Calculated properties

With LAK on r²SCAN geometries, we obtain for N-doped SiGe (F-43m, 2.2×10²⁰ cm⁻³, 0.926% of Ge sites substituted) (ordered alloy, periodic neutral dopants on 3m-symmetry sites, pristine r2SCAN cell, no SOC) (remark: not checked against measurements; one dopant per cell can't show mixed charge states) a no. of free carriers per dopant (host conduction or valence band) of 0.00. Calculations on Si3Ge (P-4m2) with Pb on 1.04% of the Si sites (3.8×10²⁰ cm⁻³) (ordered alloy, periodic array of neutral dopants, site beside 2 Si and 2 Ge, at the undoped r2SCAN lattice, site symmetry mm2, no spin-orbit coupling) with DFT-r2SCAN (remark: not checked against measurements; another form is close in energy, and other methods may prefer it) yield a no. of free carriers per dopant (host conduction or valence band) of 0.00. With TASK on r²SCAN+rVV10 geometries, we obtain for 2H-MoTe$_{2}$:S (P63/mmc, [S] = 5.4×10²⁰ cm⁻³, 2.08% of Te sites) (bulk layered material, ordered neutral dopants, lattice constants fixed at pristine r2SCAN+rVV10 values, SOC neglected) (remark: not checked against measurements) a no. of free carriers per dopant (host conduction or valence band) of 0.00. With HSE06 on r²SCAN geometries, we obtain for rutile GeO$_{2}$ (P42/mnm) containing 2.2×10²¹ cm⁻³ substitutional Ce on Ge sites (6.25% site fraction) (periodic array of neutral dopants, undoped r2SCAN lattice, site symmetry mmm, no SOC) (remark: not checked against measurements; another form is close in energy, and other methods may prefer it) a no. of free carriers per dopant (host conduction or valence band) of 0.00 and a calculated doped-supercell band gap (filled to empty bands, sampled k-points) of 4.071 eV. With LAK on r²SCAN geometries, we obtain for Ti-doped InP (F-43m, 6.1×10²⁰ cm⁻³, 3.12% of In sites substituted) (neutral dopants in periodic images, cell of undoped host at r2SCAN+rVV10, -42m, no SOC) (remark: not checked against measurements; another form is close in energy, and other methods may prefer it; one dopant per cell can't show mixed charge states) a no. of free carriers per dopant (host conduction or valence band) of 0.00. Calculations on cubic SrTiO$_{3}$ (Pm-3m) doped with Zr on 6.25% of the Ti sites (1.0×10²¹ cm⁻³) (neutral dopants on a regular lattice, r2SCAN cell of the dopant-free crystal, SOC off) with TASK on r²SCAN geometries (remark: not checked against measurements; forms that distort the whole host were lower) yield a no. of free carriers per dopant (host conduction or valence band) of 0.00. With LAK on r²SCAN geometries, we obtain for cubic SrTiO3 (Pm-3m) with Ge on 6.25% of the Ti sites (1.0×10²¹ cm⁻³) (periodic array of neutral dopants, at the undoped r2SCAN lattice, no spin-orbit coupling) (remark: not checked against measurements) a no. of free carriers per dopant (host conduction or valence band) of 0.00. Calculations on anatase TiO$_{2}$ (I41/amd) containing 1.8×10²¹ cm⁻³ substitutional Ce on Ti sites (6.25% site fraction) (neutral dopants on a regular lattice, r2SCAN cell of the dopant-free crystal, SOC off) with DFT-r2SCAN (remark: not checked against measurements) yield a no. of free carriers per dopant (host conduction or valence band) of 0.00. Calculations on cubic SrTiO$_{3}$ (Pm-3m) doped with Sn on 12.5% of the Ti sites (2.1×10²¹ cm⁻³) (neutral dopants on a regular lattice, r2SCAN cell of the dopant-free crystal, SOC off) with TASK on r²SCAN geometries (remark: not checked against measurements; forms that distort the whole host were lower) yield a no. of free carriers per dopant (host conduction or valence band) of 0.00. With HSE06 on r²SCAN geometries, we obtain for Mg-doped 4H-SiC (P6₃mc, 1.3×10²¹ cm⁻³, 2.78% of C sites substituted) (periodic array of neutral dopants, site beside 4 Si (quasi-cubic), at the undoped r2SCAN lattice, site symmetry 1, no spin-orbit coupling) (remark: not checked against measurements; another form is close in energy, and other methods may prefer it; one dopant per cell can't show mixed charge states) a no. of free carriers per dopant (host conduction or valence band) of 0.00. With HSE06 on r²SCAN geometries, we obtain for SiGe (F-43m) with O on 3.12% of the Ge sites (7.3×10²⁰ cm⁻³) (ordered alloy, periodic array of neutral dopants, at the undoped r2SCAN lattice, site symmetry mm2, no spin-orbit coupling) (remark: not checked against measurements; one dopant per cell can't show mixed charge states) a no. of free carriers per dopant (host conduction or valence band) of 0.00. Calculations on the P6₃mc phase of ZnO with 1.39% of its zinc atoms replaced by beryllium (5.9×10²⁰ cm⁻³) (neutral dopants on a regular lattice, r2SCAN cell of the dopant-free crystal, SOC off) with TASK on r²SCAN geometries (remark: not checked against measurements) yield a no. of free carriers per dopant (host conduction or valence band) of 0.00.